First-principles data

r2SCAN gives cubic ScAl3 (space group Pm-3m) (L1₂ structure, shear on (110) along [1-10], all other stresses relaxed) a shear-induced dilatation at 19.2% shear strain of 2.2 % and a shear-induced dilatation at 21% shear strain of 2.5 %. r2SCAN predicts that tetragonal SnO2 (space group P42/mnm) (rutile structure, shear on the (001) plane in the [010] direction, remaining stresses relaxed to zero) has a shear-induced dilatation at 1.4% shear strain of 0.0 %, a shear-induced dilatation at 3.5% shear strain of 0.0 %, a shear-induced dilatation at 7% shear strain of 0.0 %, a shear-induced dilatation at 10.5% shear strain of 0.0 %, a shear-induced dilatation at 14% shear strain of -0.2 % and a shear-induced dilatation at 17.5% shear strain of -0.5 %. r2SCAN gives tetragonal NbP (space group I41md) (NbAs prototype, fully relaxed shear in the (001)[110] slip system) a shear-induced dilatation at 21% shear strain of 1.2 %, a shear-induced dilatation at 24.5% shear strain of 1.5 % and a shear-induced dilatation at 28% shear strain of 1.5 %. r2SCAN predicts that cubic AlN (space group F-43m) (under uniaxial tension along [111], all other stress components relaxed) has a volume strain εV in tension at ε = 15% of 13.1 %, a volume strain εV in tension at ε = 16.2% of 14.4 % and a volume strain εV in tension at ε = 17.5% of 15.8 %. r2SCAN gives a periodically ordered alloy containing 1 Sc_W per 16 W lattice sites in W (space group Im-3m) (neutral W15Sc supercell, space group Pm-3m, uniaxial tension along [100], transverse stresses relaxed) a volume strain εV in tension at ε = 1% of 0.4 %, a volume strain εV in tension at ε = 2.5% of 1.1 %, a volume strain εV in tension at ε = 5% of 2.3 %, a volume strain εV in tension at ε = 7.5% of 3.3 %, a volume strain εV in tension at ε = 10% of 4.1 % and a volume strain εV in tension at ε = 12.5% of 4.9 %. r2SCAN gives orthorhombic Mo2C (space group Pbcn) (ζ-Fe2N-type (a < c < b), shear on the (100) plane in the [001] direction, all other stress components relaxed) a shear-induced dilatation at 1.4% shear strain of 0.0 %, a shear-induced dilatation at 3.5% shear strain of 0.1 %, a shear-induced dilatation at 7% shear strain of 0.2 %, a shear-induced dilatation at 10.5% shear strain of 0.5 %, a shear-induced dilatation at 14% shear strain of 0.8 % and a shear-induced dilatation at 15.8% shear strain of 1.0 %. r2SCAN predicts that cubic AlAs (space group F-43m) (uniaxial strain ⊥ (100), zero transverse strain) has a volume strain εV in tension at ε = 18% of 18.0 %, a volume strain εV in tension at ε = 21% of 21.0 %, a volume strain εV in tension at ε = 24% of 24.0 %, a volume strain εV in tension at ε = 27% of 27.0 %, a volume strain εV in tension at ε = 30% of 30.0 % and a volume strain εV in tension at ε = 33% of 33.0 %. r2SCAN predicts that cubic ZnTe (space group F-43m) (under (111)[1-10] shear, all other stress components relaxed) has a shear-induced dilatation at 21% shear strain of -1.0 %, a shear-induced dilatation at 24.5% shear strain of -1.5 %, a shear-induced dilatation at 28% shear strain of -2.1 %, a shear-induced dilatation at 31.5% shear strain of -2.7 %, a shear-induced dilatation at 35% shear strain of -3.4 % and a shear-induced dilatation at 38.5% shear strain of -4.2 %. r2SCAN predicts that a periodically ordered alloy containing 1 C_In per 8 In lattice sites in InP (space group F-43m) (R3m In7CP8 cell, zero net charge, [111] tensile loading, transverse and shear stresses relaxed) (remark: the cell distorts with no load, and only one orientation of that was followed) has a volume strain εV in tension at ε = 1% of 0.5 %, a volume strain εV in tension at ε = 2.5% of 1.4 %, a volume strain εV in tension at ε = 5% of 2.9 %, a volume strain εV in tension at ε = 7.5% of 4.6 %, a volume strain εV in tension at ε = 10% of 6.4 % and a volume strain εV in tension at ε = 12.5% of 8.3 %. r2SCAN gives a periodically ordered alloy containing 1 Ge_Ga per 8 Ga lattice sites in GaAs (space group F-43m) (charge-neutral Ga7GeAs8 cell with F-43m symmetry, sheared on the (111) plane in the [11-2] direction, remaining stresses relaxed to zero) a shear-induced dilatation at 1.4% shear strain of 0.0 %, a shear-induced dilatation at 3.5% shear strain of -0.1 %, a shear-induced dilatation at 7% shear strain of -0.4 %, a shear-induced dilatation at 10.5% shear strain of -0.8 %, a shear-induced dilatation at 14% shear strain of -1.2 % and a shear-induced dilatation at 17.5% shear strain of -1.7 %. r2SCAN predicts that a periodically ordered alloy containing 1 Zn_Cu per 16 Cu lattice sites in Cu (space group Fm-3m) (neutral Cu15Zn cell of space group Im-3m, uniaxial tension along [110], other stress components relaxed) has a volume strain εV in tension at ε = 1% of 0.3 %, a volume strain εV in tension at ε = 2.5% of 0.7 %, a volume strain εV in tension at ε = 5% of 1.2 %, a volume strain εV in tension at ε = 6.2% of 1.4 %, a volume strain εV in tension at ε = 7.5% of 1.5 % and a volume strain εV in tension at ε = 8.1% of 1.5 %. r2SCAN predicts that a periodically ordered alloy containing 1 F_N per 8 N lattice sites in TiN (space group Fm-3m) (neutral Ti8N7F cell of symmetry Fm-3m, in tension along [100], other stresses relaxed) has a volume strain εV in tension at ε = 1% of 0.6 %, a volume strain εV in tension at ε = 2.5% of 1.5 %, a volume strain εV in tension at ε = 5% of 3.1 %, a volume strain εV in tension at ε = 7.5% of 4.8 %, a volume strain εV in tension at ε = 10% of 6.3 % and a volume strain εV in tension at ε = 12.5% of 7.8 %.